DFT results

When CaBi₂Se₄ in R3̄m, rhombohedral is calculated with derived from AMSET without the carriers' screening of phonons (r2SCAN's bands fitted to HSE06's, with spin-orbit coupling), and from the phonons' Boltzmann equation (r2SCAN+rVV10), the figure of merit zT at 600 K and optimal hole doping, with κ_l scaled from its 300 K value is 0.091.
We ran derived from AMSET without the carriers' screening of phonons (r2SCAN's bands fitted to HSE06's, with spin-orbit coupling), and from the phonons' Boltzmann equation (r2SCAN) on ZnInPS in R3m, rhombohedral and found that its figure of merit zT at 600 K and optimal hole doping, with κ_l scaled from its 300 K value is 0.129.
When RbSb in P212121 is calculated with derived from AMSET without the carriers' screening of phonons (r2SCAN's bands fitted to HSE06's, with spin-orbit coupling), and from the phonons' Boltzmann equation (r2SCAN), the figure of merit zT at 600 K and optimal hole doping, with κ_l scaled from its 300 K value is 0.774.